NbO(SeO3)F [R3, No. 146] by r²SCAN+rVV10 → E_f -2.05 eV/atom
HfCuAg2 [P4mm, No. 99] by r2SCAN → E_f -0.05 eV/atom
ZnGe3Sb2 [Pmma] by r²SCAN+rVV10 → E_f 0.01 eV/atom
NiCu2GeAs3 [Pc], no spin by r²SCAN+rVV10 → E_f 0.00 eV/atom
Sn2OS3 [P-3m1, No. 164] by r²SCAN+rVV10 → E_f -0.80 eV/atom
MgPdCu [Pnma, No. 62] by r2SCAN → E_f -0.37 eV/atom
NaMgSi3N5 [P2_1, No. 4] by r2SCAN → E_f -1.20 eV/atom
CdSnAs2 [Pna21] by r²SCAN+rVV10 → E_f -0.17 eV/atom; vs measured: CdSnAs2 (I-42d): formation enthalpy -60.7 kJ/mol
YTiRuO6 [P-31c, No. 163] by r2SCAN → E_f -2.64 eV/atom
CuAl2PN4 [I-42m, No. 121] by r²SCANh → E_f -1.04 eV/atom
MnVBO4 [Pnma, No. 62] by r²SCAN+U → E_f -2.43 eV/atom
PtO2 [Pnma], no spin by r2SCAN → E_f -0.60 eV/atom; vs measured: PtO2 (phase not stated): formation enthalpy -134 kJ/mol (298 K)